Computed values

Within r2SCAN meta-GGA, the (201̄) face of Bi₃HfTiTa₁₁O₃₆ (P1) is found to have a surface energy of 0.91 J/m2.

Within r2SCAN+rVV10, ZnInAsTe (Cc) is found to have a volume of 28.1 Å³/atom.